- C2H6Cd [P21/c]: CAM-B3LYP calculated bandgap 7.76 eV
- triclinic Hf3PtSe8 [P1, triclinic]: HSE06+D3 calculated bandgap 1.08 eV
- SrMg2Pt [Cmcm]: LAK calculated bandgap 0.00 eV
- trigonal BAl2P2As [P3m1, trigonal]: B3PW91 calculated bandgap 2.15 eV
- Ca2HfTiO6 [I4/m], +2.4% uniaxial strain along [100]: HSE06 calculated bandgap 4.49 eV
- monoclinic Ca2CdO2I2 [C2/m, monoclinic]: HSE06 calculated bandgap 3.71 eV
- CrB-type ScSi, +3% (100) biaxial strain: vdW-DF3-opt1 calculated bandgap 0.00 eV; vs experiment: unstrained ScSi (Cmcm): band gap = 0 eV (metallic, no gap)
- orthorhombic MgCo2AsP [Fmm2, orthorhombic], Fmm2 configuration: HSE06 calculated bandgap 0.00 eV
- monoclinic W3Se3S2Te [Cm, monoclinic]: GFN1-xTB (tight binding) (remark: doubtful: it relaxed to a cell whose proportions differ from the given one's by over 8%) calculated bandgap 0.55 eV
- tetragonal CH4N2S [P-42_1m, tetragonal]: rVV10 calculated bandgap 3.47 eV
- In3GaP2Sb2 [Cm]: HSE06 calculated bandgap 0.29 eV
- orthorhombic La2NiP [Pnma, orthorhombic]: HSE06 calculated bandgap 0.00 eV
- orthorhombic Cu2ZnGeS4 [Fmm2, orthorhombic]: r²SCAN+D3(BJ) calculated bandgap 0.84 eV; vs experiment: Cu2ZnGeS4 (wurtz-stannite, Pmn21): band gap = 2.25 eV (direct)
- triclinic C6H14N4O4S2 [P-1, triclinic], pressure: 2 GPa: GW (G0W0 from HSE06) calculated bandgap 5.76 eV
- monoclinic Ag4AlGa3S8 [C2, monoclinic]: OFR2 calculated bandgap 1.35 eV
- tetragonal Fe5PtPd3Ni [P4mm, tetragonal], -1.5% (100) biaxial strain: PBEsol+DMFT calculated bandgap 0.00 eV
- trigonal Co3CuInBi [P3m1, trigonal]: PBEsol+DMFT calculated bandgap 0.00 eV
- MgZnSeTe [Cc]: HSE06 calculated bandgap 2.77 eV
- tetragonal SrCaF4 [P4/mmm, tetragonal]: DD-RSH-CAM calculated bandgap 13.11 eV
- UAg2Si2 [I4/mmm]: HISS calculated bandgap 0.00 eV
- monoclinic Hf2CN [C2/m, monoclinic], pressure: 1.5 GPa: WC calculated bandgap 0.00 eV
- NbMoAs4 [P2/m], +1.5% shear strain between [010] and [001]: r²SCAN calculated bandgap 0.00 eV
- rhombohedral Sr2SnI6 [R-3m, rhombohedral], pressure: 3 GPa: HLE17 calculated bandgap 2.62 eV
- monoclinic C28H32HgO9 [C2, monoclinic]: rVV10 calculated bandgap 1.68 eV
- MnIr5Al4 [P4/mmm]: r²SCAN calculated bandgap 0.00 eV
- orthorhombic MoCu3 [Pmmn, orthorhombic]: LDA calculated bandgap 0.00 eV
- monoclinic SnPb5S3TeSe2 [Cm, monoclinic]: HSE06 calculated bandgap 0.84 eV
- orthorhombic InAl3P4 [Amm2, orthorhombic], -1% (100) biaxial strain: GLLB-SC calculated bandgap 2.58 eV
- orthorhombic IrCoRhAl4 [Amm2, orthorhombic]: HSE06 calculated bandgap 0.00 eV
- tetragonal PbSnBeSe3 [I4mm, tetragonal]: HSEsol (remark: doubtful: the gap is so narrow that the bands may be crossed or inverted) calculated bandgap 0.06 eV
- CrCu2 [I4/mmm]: PBEsol calculated bandgap 0.00 eV
- orthorhombic Zn2SeTe [Pmmn, orthorhombic]: r²SCAN calculated bandgap 0.00 eV; vs experiment: ZnSe0.5Te0.5 (alloy, F-43m): band gap = 2.12 eV